Calculated properties

crystal  space group  theory  result
Fr4TlF5  I4  r2SCAN  nearest neighbours (Tl–F) 2.37 Å; nearest neighbours (Fr–F) 3.01 Å
trigonal PbAgCsF₆  #149  r2SCAN  nearest neighbours (Pb–F) 2.08 Å; nearest neighbours (Ag–F) 2.46 Å; nearest neighbours (Cs–F) 3.01 Å
monoclinic N₂S₃O  #9  r²SCAN+rVV10  nearest neighbours (S–O) 1.48 Å; nearest neighbours (N–S) 1.56 Å
Ag2NiTi2Se6  P-31m  r2SCAN  nearest neighbours (Ni–Se) 2.53 Å; nearest neighbours (Ti–Se) 2.58 Å; nearest neighbours (Ag–Se) 2.83 Å
monoclinic PdBa₄SBr₂  #10  r²SCAN+rVV10  nearest neighbours (Ba–Pd) 3.10 Å; nearest neighbours (Ba–S) 3.15 Å; nearest neighbours (Ba–Br) 3.42 Å
CaTi2O4  Pnma  r²SCAN+U  nearest neighbours (Ti–O) 1.96 Å; nearest neighbours (Ca–O) 2.37 Å
orthorhombic Bi₂InBaCs₂  #26  r²SCAN+rVV10  nearest neighbours (In–Bi) 3.13 Å; nearest neighbours (Ba–Bi) 3.54 Å; nearest neighbours (Cs–Bi) 3.71 Å; nearest neighbours (Cs–In) 3.93 Å
orthorhombic CuK₃Ge₄  #59  r2SCAN  nearest neighbours (Cu–Ge) 2.45 Å; nearest neighbours (K–Cu) 3.27 Å
hexagonal InPt₂Mg₄Si  #187  r2SCAN  nearest neighbours (Pt–In) 2.57 Å; nearest neighbours (Pt–Si) 2.57 Å; nearest neighbours (Mg–Pt) 2.81 Å
orthorhombic GaRh₅V₂  #55  r2SCAN  nearest neighbours (Rh–Ga) 2.53 Å; nearest neighbours (V–Rh) 2.58 Å
monoclinic CrNi₂K₂Se₄  #12  r2SCAN  nearest neighbours (Ni–Se) 2.39 Å; nearest neighbours (Cr–Se) 2.58 Å; nearest neighbours (K–Se) 3.32 Å
tetragonal PdRuLaSi₂  #119  r2SCAN  nearest neighbours (Pd–Si) 2.43 Å; nearest neighbours (Ru–Si) 2.43 Å; nearest neighbours (La–Si) 3.22 Å
monoclinic C₁₂H₁₄Cl₄CuF₂N₂  #14  r²SCAN+rVV10  nearest neighbours (N–H) 1.04 Å; nearest neighbours (H–C) 1.08 Å; nearest neighbours (C–F) 1.35 Å; nearest neighbours (C–C) 1.38 Å; nearest neighbours (H–Cl) 2.19 Å; nearest neighbours (Cu–Cl) 2.30 Å
orthorhombic TiCrNaO₄  #74  r²SCAN+U  nearest neighbours (Ti–O) 1.96 Å; nearest neighbours (Cr–O) 2.01 Å; nearest neighbours (Na–O) 2.14 Å
orthorhombic HgYRbS₃  #63  r²SCAN+rVV10  nearest neighbours (Hg–S) 2.46 Å; nearest neighbours (Y–S) 2.78 Å; nearest neighbours (Rb–S) 3.31 Å
tetragonal Zn₄Ir₃Ni  #139  r2SCAN  nearest neighbours (Ir–Zn) 2.56 Å; nearest neighbours (Ni–Zn) 2.56 Å
monoclinic SnBaCl₆  #9  r²SCAN+rVV10  nearest neighbours (Sn–Cl) 2.41 Å; nearest neighbours (Ba–Cl) 3.10 Å
BaTaSe3  P21/c  r²SCAN+rVV10  nearest neighbours (Ta–Se) 2.49 Å; nearest neighbours (Ba–Se) 3.17 Å
rhombohedral In₂ZnMgCa₄  #166  r2SCAN  nearest neighbours (Ca–Zn) 3.16 Å; nearest neighbours (Ca–In) 3.22 Å; nearest neighbours (Ca–Mg) 3.35 Å
cubic TiInAg₃S₄  #215  r²SCAN+rVV10  nearest neighbours (Ti–S) 2.30 Å; nearest neighbours (Ag–S) 2.54 Å; nearest neighbours (In–S) 2.96 Å
triclinic MnCo₂O₆  #2  r²SCAN+U+rVV10  nearest neighbours (Co–O) 1.86 Å; nearest neighbours (Mn–O) 1.89 Å
triclinic VP₂O₇  #2  r²SCAN+U  nearest neighbours (P–O) 1.50 Å; nearest neighbours (V–O) 1.84 Å
trigonal HfFe₂Sr₃O₉  #164  r²SCAN+U  nearest neighbours (Fe–O) 1.91 Å; nearest neighbours (Hf–O) 2.04 Å; nearest neighbours (Sr–O) 2.72 Å
tetragonal ordered Y₃Mg₀.₅Zn₀.₅  #139  r2SCAN  nearest neighbours (Y–Mg) 3.21 Å; nearest neighbours (Y–Zn) 3.21 Å; nearest neighbours (Y–Y) 3.56 Å
rhombohedral Rh₃Ti₄  #148  r2SCAN  nearest neighbours (Ti–Rh) 2.67 Å; nearest neighbours (Ti–Ti) 2.68 Å
LiMg2Ga  Fm-3m  r2SCAN  nearest neighbours (Li–Mg) 2.86 Å; nearest neighbours (Mg–Ga) 2.86 Å
triclinic C₁₂H₉NO₄S₂  #2  r²SCAN+rVV10  nearest neighbours (H–N) 1.02 Å; nearest neighbours (C–H) 1.08 Å; nearest neighbours (C–C) 1.38 Å; nearest neighbours (O–S) 1.43 Å
tetragonal Pd₄Li₃Sb  #139  r2SCAN  nearest neighbours (Li–Pd) 2.60 Å; nearest neighbours (Pd–Sb) 2.68 Å
triclinic ZnAs  #2  r2SCAN  nearest neighbours (Zn–As) 2.44 Å
hexagonal MoSc₆As₂  #189  r2SCAN  nearest neighbours (Sc–Mo) 2.70 Å; nearest neighbours (Sc–As) 2.81 Å
rhombohedral PdSrGe₂  #166  r2SCAN  nearest neighbours (Pd–Ge) 2.57 Å; nearest neighbours (Sr–Ge) 3.19 Å
hexagonal Zn₃CuNi₅  #189  r2SCAN  nearest neighbours (Ni–Ni) 2.38 Å; nearest neighbours (Ni–Cu) 2.46 Å; nearest neighbours (Cu–Zn) 2.49 Å